Computed values

compound, case, theory, remark, result
water-induced Ge–S bond scission in aqueous GeH2(OH)-SGeH3 (a molecular model of GeS2), "3 further explicit waters, in pure water, an alternative to the lowest path found, associative path", PBE0-D3(BJ)/SMD//B3LYP-D4, "this method missed its lab check; rough, as a constrained structure stands in for a saddle", Gibbs energy barrier at 25 °C (largest rise from the reactants or any minimum reached first) 90.9 kJ/mol
the aqueous cleavage of the Si-O bond of Si(OH)2-O in the ring Si(OH)2O(SiH2O)4 (a cluster model of SiO2) by H2PO4⁻, "3 further explicit waters, etchant at 1 mol/L, associative path", PBE0-D3(BJ)/SMD//B3LYP-D4, this method missed its lab check, "Gibbs energy barrier at 25 °C (largest rise from the reactants or any minimum reached first) 49.8 kJ/mol; log10 of the Eyring rate per bond in s⁻¹ (25 °C, 1 mol/L of etchant) 4.1"
wet-chemical scission of the organosilicate low-k model compound Si(CH3)(OH)2–OSi(OH)3 at its Si–O bond by HF2⁻ plus NH4⁺ in aqueous medium, "3 further explicit waters, etchant at 1 mol/L, its parts already together, associative path", r2SCAN-D4/SMD//B3LYP-D4, this method missed its lab check, "Gibbs energy barrier at 25 °C (largest rise from the reactants or any minimum reached first) 53.1 kJ/mol; log10 of the Eyring rate per bond in s⁻¹ (25 °C, 1 mol/L of preassociated etchant) 3.5"
the aqueous oxidation of the Si-C bond of Si(OH)2F-CH3 (a cluster model of a low-k organosilicate) by peracetic acid, "3 further explicit waters, etchant at 1 mol/L, multistep oxidation", ωB97M-V/SMD//B3LYP-D4, "this method missed its lab check; B3LYP-D4 and ωB97M-V disagree, so the saddle may be misplaced; probably too high, as this functional overestimates saddles with a long O-O bond", "Gibbs energy barrier at 25 °C (largest rise from the reactants or any minimum reached first) 152.1 kJ/mol; log10 of the Eyring rate per bond in s⁻¹ (25 °C, 1 mol/L of etchant) -13.8; log10 of the second-order Eyring rate constant per bond in L mol⁻¹ s⁻¹ (25 °C, dilute limit) -13.8"
the aqueous cleavage of the Si-N bond of Si(NHSiH3)2F-NHSiH3 (a cluster model of silicon nitride) by H3PO4 with H3O⁺, "3 further explicit waters, etchant at 1 mol/L, its parts already together, an alternative to the lowest path found, associative path", r2SCAN-D4/SMD//B3LYP-D4, this method missed its lab check; ωB97M-V's Si-N barriers are far below those from measured etch rates, Gibbs energy barrier at 25 °C (largest rise from the reactants or any minimum reached first) 46.6 kJ/mol
Si–H bond scission by HF(aq) in the SiH(SiH3)2–H cluster model of Si, "1 further explicit water, etchant at 1 mol/L, direct path with no adduct", DLPNO-CCSD(T)/CBS//B3LYP-D4 plus ωB97M-V/SMD solvation, this method missed its lab check, "Gibbs energy barrier at 25 °C (largest rise from the reactants or any minimum reached first) 160.1 kJ/mol; log10 of the Eyring rate per bond in s⁻¹ (25 °C, 1 mol/L of etchant) -15.3"
wet-chemical oxidation of the Ge-Si bond in SiGe (Ge(SiH3)3-SiH3 cluster) by F⁻-containing aqueous H2O2, "3 further explicit waters, etchant at 1 mol/L, its parts already together, an alternative to the lowest path found, multistep oxidation", r2SCAN-D4/SMD//B3LYP-D4, "this method missed its lab check; rough, as a constrained structure stands in for a saddle; ωB97M-V's barriers for Ge and SiGe are far above those from measured etch rates", Gibbs energy barrier at 25 °C (largest rise from the reactants or any minimum reached first) 55.1 kJ/mol
Ge–Si scission in SiGe by F⁻(aq) with NH4⁺(aq) (cluster model: GeH2(OH)-SiH3), "3 further explicit waters, etchant at 1 mol/L, its parts already together, associative path", LC-ωPBE-D3(BJ)/SMD//B3LYP-D4, this method missed its lab check; ωB97M-V's barriers for Ge and SiGe are far above those from measured etch rates, "Gibbs energy barrier at 25 °C (largest rise from the reactants or any minimum reached first) 152.4 kJ/mol; log10 of the Eyring rate per bond in s⁻¹ (25 °C, 1 mol/L of preassociated etchant) -13.9"
the aqueous cleavage of the Zr-O bond of Zr(OSiH3)2(OH)-OSiH3 (a cluster model of a silicate of Zr) by acid hydrolysis with H3O⁺, "3 further explicit waters, etchant at 1 mol/L, hydrolysis", PBE0-D3(BJ)/SMD//B3LYP-D4, "this method missed its lab check; the metal has fewer neighbors than in many solids, so may react far more easily than its film; the metal may hold too few waters; ωB97M-V's barriers on metals are below measured ones; forms with a further bridge, which can be much lower, were left out", "Gibbs energy barrier at 25 °C (largest rise from the reactants or any minimum reached first) 53.7 kJ/mol; log10 of the Eyring rate per bond in s⁻¹ (25 °C, 1 mol/L of etchant) 3.4"
cleavage of the Si-N bond in SiF3-NHSiF3 (a Si3N4 model cluster) by aqueous F⁻, "3 further explicit waters, etchant at 1 mol/L, an alternative to the lowest path found, associative path", PBE0-D3(BJ)/SMD//B3LYP-D4, this method missed its lab check; ωB97M-V's Si-N barriers are far below those from measured etch rates, Gibbs energy barrier at 25 °C (largest rise from the reactants or any minimum reached first) 53.5 kJ/mol
Ge–N bond cleavage in GeF3-NHGe(OH)3 (a cluster model of an oxidized germanium nitride surface) by HF in aqueous solution, "3 further explicit waters, etchant at 1 mol/L, associative path", LC-ωPBE-D3(BJ)/SMD//B3LYP-D4, this method missed its lab check, "Gibbs energy barrier at 25 °C (largest rise from the reactants or any minimum reached first, even off the path) 56.5 kJ/mol; log10 of the Eyring rate per bond in s⁻¹ (25 °C, 1 mol/L of etchant) 2.9"
aqueous-phase reaction of HF2⁻ and NH4⁺ with the silicon cluster model SiF3-SiH3 that breaks the Si–Si bond, "3 further explicit waters, etchant at 1 mol/L, its parts already together, associative path", DLPNO-CCSD(T)/CBS//B3LYP-D4 plus ωB97M-V/SMD solvation, this method missed its lab check, "Gibbs energy barrier at 25 °C (largest rise from the reactants or any minimum reached first) 66.5 kJ/mol; log10 of the Eyring rate per bond in s⁻¹ (25 °C, 1 mol/L of preassociated etchant) 1.1"
NH4⁺-assisted Si–O cleavage by aqueous HF2⁻ in the Si(OSiH3)3-OSiH3 model of SiO2, "3 further explicit waters, etchant at 1 mol/L, its parts already together, associative path", ωB97M-V/C-PCM//B3LYP-D4, this method missed its lab check, "Gibbs energy barrier at 25 °C (largest rise from the reactants or any minimum reached first) 69.2 kJ/mol; log10 of the Eyring rate per bond in s⁻¹ (25 °C, 1 mol/L of preassociated etchant) 0.7"
the aqueous cleavage of the Ge-Ge bond of GeH2(GeH3)-GeH3 (a cluster model of germanium) by F⁻, "1 further explicit water, etchant at 1 mol/L, an alternative to the lowest path found, direct path with no adduct", PBE0-D3(BJ)/SMD//B3LYP-D4, "this method missed its lab check; rough, as a constrained structure stands in for a saddle; with so few waters the barrier may be far off; ωB97M-V's barriers for Ge and SiGe are far above those from measured etch rates", Gibbs energy barrier at 25 °C (largest rise from the reactants or any minimum reached first) 127.2 kJ/mol
aqueous H3PO4 plus H3O⁺ cleavage of the Si-O bond at Si(OH)2-O in the strained SiO2 ring model Si(OH)2O(SiH2O)2, "3 further explicit waters, etchant at 1 mol/L, its parts already together, associative path", LC-ωPBE-D3(BJ)/SMD//B3LYP-D4, this method missed its lab check, "Gibbs energy barrier at 25 °C (largest rise from the reactants or any minimum reached first) 64.7 kJ/mol; log10 of the Eyring rate per bond in s⁻¹ (25 °C, 1 mol/L of preassociated etchant) 1.5"
aqueous cleavage of the Si-O bond of Si(CH=CH2)(CH3)2-OSiH3 (a cluster model of a silylated oxide or low-k film) by water (helped by H3PO4), "3 further explicit waters, etchant at 1 mol/L, an alternative to the lowest path found, direct path with no adduct", r2SCAN-D4/SMD//B3LYP-D4, this method missed its lab check, Gibbs energy barrier at 25 °C (largest rise from the reactants or any minimum reached first) 104.5 kJ/mol
aqueous-phase hydrolysis of the Si-O linkage by H3O⁺ in the SiF3-OSi(OH)3 cluster representing SiO2, "1 further explicit water, etchant at 1 mol/L, an alternative to the lowest path found, associative path", ωB97M-V/C-PCM//B3LYP-D4, this method missed its lab check; with so few waters the barrier may be far off, Gibbs energy barrier at 25 °C (largest rise from the reactants or any minimum reached first) 100.8 kJ/mol
the aqueous cleavage of the Si-F bond of Si(OH)3-F by water, "4 further explicit waters, in pure water, associative path", LC-ωPBE-D3(BJ)/SMD//B3LYP-D4, this method missed its lab check, "Gibbs energy barrier at 25 °C (largest rise from the reactants or any minimum reached first) 72.4 kJ/mol; log10 of the Eyring rate per bond in s⁻¹ (25 °C, in pure water) 0.1"
"HF2⁻ attack, with NH4⁺, on the Si-Si bond of SiH2-Si in water, at an edge site of a ten-atom Si cluster capped with H that models a Si(100) surface", "3 further explicit waters, etchant at 1 mol/L, its parts already together, associative path", r2SCAN-D4/SMD//B3LYP-D4, "this method missed its lab check; rough, as its top isn't a saddle; B3LYP-D4 and ωB97M-V disagree, so the saddle may be misplaced", "Gibbs energy barrier at 25 °C (largest rise from the reactants or any minimum reached first) 108.0 kJ/mol; log10 of the Eyring rate per bond in s⁻¹ (25 °C, 1 mol/L of preassociated etchant) -6.1"
the aqueous oxidation of the Si-C bond of SiF3-CH2SiH3 (a cluster model of SiC or SiCO) by H2O2, "3 further explicit waters, etchant at 1 mol/L, multistep oxidation", PBE0-D3(BJ)/SMD//B3LYP-D4, this method missed its lab check, "Gibbs energy barrier at 25 °C (largest rise from the reactants or any minimum reached first) 115.4 kJ/mol; log10 of the Eyring rate per bond in s⁻¹ (25 °C, 1 mol/L of etchant) -7.4"
F⁻-mediated aqueous Si–N bond hydrolysis in the SiF3-N(SiH3)2 cluster model of SiN_x, "3 further explicit waters, etchant at 1 mol/L, an alternative to the lowest path found, associative path", ωB97M-V/SMD//B3LYP-D4, this method missed its lab check; ωB97M-V's Si-N barriers are far below those from measured etch rates, Gibbs energy barrier at 25 °C (largest rise from the reactants or any minimum reached first) 36.4 kJ/mol
Ge–O bond cleavage in Ge(OH)3-OSiH3 (a cluster model of SiGe oxide) by aqueous OH⁻, "2 further explicit waters, etchant at 1 mol/L, associative path", ωB97M-V/SMD//B3LYP-D4, this method missed its lab check, "Gibbs energy barrier at 25 °C (largest rise from the reactants or any minimum reached first) 33.2 kJ/mol; log10 of the Eyring rate per bond in s⁻¹ (25 °C, 1 mol/L of etchant) 7.0"
aqueous-phase HF2⁻ attack cleaving the B–O linkage of a B(OH)2-OSi(OH)3 cluster representing borosilicate glass, "no further explicit waters, etchant at 1 mol/L, associative path", r2SCAN-D4/SMD//B3LYP-D4, this method missed its lab check; with so few waters the barrier may be far off, "Gibbs energy barrier at 25 °C (largest rise from the reactants or any minimum reached first) 57.0 kJ/mol; log10 of the Eyring rate per bond in s⁻¹ (25 °C, 1 mol/L of etchant) 2.8"
aqueous oxidation of the Si-Si bond of SiH(OSiH3)(SiH3)-SiH3 (a cluster model of silicon's native oxide) by ClO⁻, "3 further explicit waters, etchant at 1 mol/L, one-step oxidation", ωB97M-V/C-PCM//B3LYP-D4, "this method missed its lab check; only the oxidant's O transfer was searched, and its Cl transfer may be much faster", "Gibbs energy barrier at 25 °C (largest rise from the reactants or any minimum reached first) 40.9 kJ/mol; log10 of the Eyring rate per bond in s⁻¹ (25 °C, 1 mol/L of etchant) 5.6"
the aqueous cleavage of the Si-N bond of SiF3-N(CH3)SiH3 (a cluster model of SiCN) by F⁻, "3 further explicit waters, etchant at 1 mol/L, associative path", r2SCAN-D4/SMD//B3LYP-D4, this method missed its lab check; ωB97M-V's Si-N barriers are far below those from measured etch rates, "Gibbs energy barrier at 25 °C (largest rise from the reactants or any minimum reached first) 33.2 kJ/mol; log10 of the Eyring rate per bond in s⁻¹ (25 °C, 1 mol/L of etchant) 7.0"
Si-Si bond cleavage in Si(OH)3-SiF3 (a cluster model of silicon) by F⁻ in aqueous solution, "3 further explicit waters, etchant at 1 mol/L, associative path", PBE0-D3(BJ)/SMD//B3LYP-D4, this method missed its lab check, "Gibbs energy barrier at 25 °C (largest rise from the reactants or any minimum reached first) 29.4 kJ/mol; log10 of the Eyring rate per bond in s⁻¹ (25 °C, 1 mol/L of etchant) 7.6"
the aqueous cleavage of the Si-Si bond of SiF3-Si(SiH3)2GeH3 (a cluster model of SiGe) by HF, "3 further explicit waters, etchant at 1 mol/L, associative path", ωB97M-V/SMD//B3LYP-D4, "this method missed its lab check; B3LYP-D4 and ωB97M-V disagree, so the saddle may be misplaced", "Gibbs energy barrier at 25 °C (largest rise from the reactants or any minimum reached first) 87.5 kJ/mol; log10 of the Eyring rate per bond in s⁻¹ (25 °C, 1 mol/L of etchant) -2.5; log10 of the second-order Eyring rate constant per bond in L mol⁻¹ s⁻¹ (25 °C, dilute limit) -2.5"
aqueous cleavage of the Si-O bond of SiH(SiH3)2-OH (a cluster model of silicon) by acid hydrolysis with H3O⁺, "3 further explicit waters, etchant at 1 mol/L, associative path", r2SCAN-D4/SMD//B3LYP-D4, "this method missed its lab check; probably too high, as the hydronium must stay beside the bond", "Gibbs energy barrier at 25 °C (largest rise from the reactants or any minimum reached first) 55.6 kJ/mol; log10 of the Eyring rate per bond in s⁻¹ (25 °C, 1 mol/L of etchant) 3.1"
water-induced Zn–Se bond scission in aqueous Zn(OH)(H2O)2-SeH (a molecular model of ZnSe), "3 further explicit waters, in pure water, hydrolysis", PBE0-D3(BJ)/SMD//B3LYP-D4, "this method missed its lab check; the metal has fewer neighbors than in many solids, so may react far more easily than its film; the metal may hold too few waters; ωB97M-V's barriers on metals are below measured ones", "Gibbs energy barrier at 25 °C (largest rise from the reactants or any minimum reached first) 57.4 kJ/mol; log10 of the Eyring rate per bond in s⁻¹ (25 °C, in pure water) 2.7"
"Si-O scission by HOAc (aqueous, SiO2 modeled as the cluster SiF3-OSi(OH)3)", "3 further explicit waters, etchant at 1 mol/L, an alternative to the lowest path found, associative path", ωB97M-V/SMD//B3LYP-D4, this method missed its lab check, Gibbs energy barrier at 25 °C (largest rise from the reactants or any minimum reached first) 55.9 kJ/mol
"cleavage of the Si-C bond in SiF3-CH2OH by aqueous HF, a cluster model for as-deposited and plasma-treated low-k dielectrics", "3 further explicit waters, etchant at 1 mol/L, associative path", ωB97M-V/SMD//B3LYP-D4, this method missed its lab check, "Gibbs energy barrier at 25 °C (largest rise from the reactants or any minimum reached first) 127.2 kJ/mol; log10 of the Eyring rate per bond in s⁻¹ (25 °C, 1 mol/L of etchant) -9.5; log10 of the second-order Eyring rate constant per bond in L mol⁻¹ s⁻¹ (25 °C, dilute limit) -8.5"
B-O bond-breaking reaction in wet etching of borosilicate glass (modeled as a B(OH)2-OSi(OH)3 cluster) by aqueous HF, "4 further explicit waters, etchant at 1 mol/L, an alternative to the lowest path found, associative path", LC-ωPBE-D3(BJ)/SMD//B3LYP-D4, this method missed its lab check, Gibbs energy barrier at 25 °C (largest rise from the reactants or any minimum reached first) 53.4 kJ/mol